Simulation summary

[hybrid DFT (HSE06)] Co5Pt6Cu, (010) thin film, ~11 Å thick ({110} of the parent tetragonal lattice), outermost Co replaced by Ni (remark: doubtful: the cells may be in different spin or electronic states, so their differences needn't come from the stated change): net spin moment = 0.89 μ_B/atom
[DFT (r2SCAN)] orthorhombic CsUAuSe3 (110) [Cmcm, orthorhombic], d_slab = 4.0 Å: net spin moment = 0.33 μ_B/atom
[HSE03] tetragonal ErAu4 [I4/m, tetragonal]: net spin moment = 0.51 μ_B/atom
[DFT-PBEsol] CoPt2Ni4, (100) thin film, ~8 Å thick, indexed on the ordered crystal's axes, outermost Pt replaced by Au: net spin moment = 0.69 μ_B/atom
[DFT (r2SCAN)] CoPdNi3 [Cm]: net spin moment = 0.87 μ_B/atom
[rVV10] CoCuCrS4 [P222]: net spin moment = 0.28 μ_B/atom
[TPSS] Mg2ZnNiF8 [P-1]: net spin moment = 0.17 μ_B/atom
[hybrid DFT (HSE06)] RhPtNiGa [F-43m] (remark: doubtful: the cells may be in different spin or electronic states, so their differences needn't come from the stated change): net spin moment = 0.33 μ_B/atom